DFT results

Calculations on Sr2V3O9 in Cc with r²SCAN+U yield an electron density of states mass of 6.2 m_e, an effective density of conduction states at 300 K of 3.9e+20 per cm³, a distance to the next conduction band of its spin of 0.06 eV, a hole density of states mass of 17 m_e, an effective density of valence states at 300 K of 1.7e+21 per cm³ and a distance to the next valence band of its spin of 0.00 eV. With r²SCAN+rVV10, we obtain for C14H18Br4GeN2 in Cmce a nearest neighbours (H–C) of 1.08 Å, a nearest neighbours (N–C) of 1.34 Å, a nearest neighbours (C–C) of 1.38 Å, a nearest neighbours (N–Ge) of 2.10 Å and a nearest neighbours (Ge–Br) of 2.46 Å. With r2SCAN, we obtain for Ac2PaN4 in Pbam a net moment of 0.1 μB/atom. With r²SCAN+rVV10, we obtain for RbScInTe3 in P21/m a resistivity times mean free path along worst axis of 699 ×10⁻¹⁶ Ω m². With r2SCAN, we obtain for Sr2Au3Ge in Pmm2 an electrons per atom (filled shells, Au 5d) of 9.8, a band centre from the Fermi level (filled shells, Au 5d) of -4.59 eV, an electrons per atom (filled shells, Ge 4s) of 1.7, a band centre from the Fermi level (filled shells, Ge 4s) of -8.48 eV, an electrons per atom (filled shells, Ge 4p) of 3.5 and a band centre from the Fermi level (filled shells, Ge 4p) of -2.45 eV. Calculations on C4H8Cl2N8Zn in P-1 with r²SCAN + spin-orbit coupling yield a r2SCAN gap with the coupling of 4.89 eV. With r²SCAN+rVV10, we obtain for K2TeSe in Pnma an electrons per atom (filled shells, K 3p) of 6.0, a band centre from the valence band top (filled shells, K 3p) of -14.06 eV, an electrons per atom (filled shells, Te 5s) of 1.9, a band centre from the valence band top (filled shells, Te 5s) of -10.07 eV, an electrons per atom (filled shells, Te 5p) of 4.6 and a band centre from the valence band top (filled shells, Te 5p) of -1.72 eV. Calculations on Sc2Ni15Cu2 in R-3m with r2SCAN yield a resistivity times mean free path along worst axis of 13.5 ×10⁻¹⁶ Ω m² and a spin polarisation of current of 36 %.